Simulation summary

Within HSE06-D3(BJ)//r2SCAN+rVV10, the etch step ClF3(g) → ClF (near the surface, with no covalent bond to it) + F (held as an anion, near the surface but with no covalent bond to it) + F (on the site's own Si), with the surface's Si-Si parted (the first reaction of ClF3 near the Si-Si dimer bond of (*Si)2(*SiCl)SiCl) on (2×1) Si(100) with one chlorine atom chemisorbed on each atom of the surface dimers (simulation box with 1.18 nm² in-plane area) (remark: its k-points omit Γ, so the gap may be too wide) is found to have a computed pre-reaction bandgap of the thin slab with surface states of 1.95 eV, an E_HOMO − E_vac of the slab before reaction of -6.55 eV, an energy of the lowest unoccupied state of the initial slab, referenced to vacuum of -4.60 eV and a computed E_g of the thin slab at the TS, surface states included of 0.92 eV.

Within HSE06-D3(BJ)//r2SCAN+rVV10, the reaction O-InMe2* + OH → O-InMe(OH)* + Me (ligand's substitution by a radical; following O-H* + InMe3 → O-InMe2* + CH4; the grafted In is bonded to one O and one OH of the surface) on α-cristobalite SiO2(101) slab with 4.9 single Si–OH groups per square nanometer of surface (simulation box cross-sectional area: 1.63 nm2) is found to have a computed pre-reaction bandgap of the thin slab with surface states included of 5.89 eV, an E_HOMO − E_vac of the slab before the reaction step of -7.14 eV, an E_LUMO of the slab vs. vacuum (before the step) of -1.25 eV, a computed E_gap (thin slab, incl. surface states, after reaction, any gas product removed) of 6.41 eV, an ε_HOMO of the product slab relative to the vacuum level after removal of any volatile product of -7.97 eV and a lowest unoccupied orbital energy of the slab on the vacuum scale after the step, once any gaseous product has left of -1.56 eV.